Computed values

formula & space group & case & functional & IP [eV] \\
\hline
Ba$_3$Ta$_2$VO$_9$ & P$\bar{3}$m1 & (0001) face, outermost layer half a layer of V, subsurface Ba, from the bulk band edges & hybrid DFT (HSE06) & 2.83 \\